Heusler Co₂GaMn in Fm-3m, (111) in-plane biaxial strain of -2%; vdW-DF-cx; electronic density of states near the Fermi level (within about 0.2 eV) 0.544 states/eV per atom; average v_F 1.872 10⁵ m/s; DOS spin polarization near E_F 78.34 %; largest local spin magnetic moment μ_spin 2.641 μ_B [measured: unstrained Co2GaMn (L21, Fm-3m): ordered moment = 3 μB (for Mn)]
BaFeP₂Rh in I-4m2, +1% [001] uniaxial strain, lateral dimensions fixed; r²SCAN; electronic density of states near the Fermi level (within about 0.2 eV) 0.365 states/eV per atom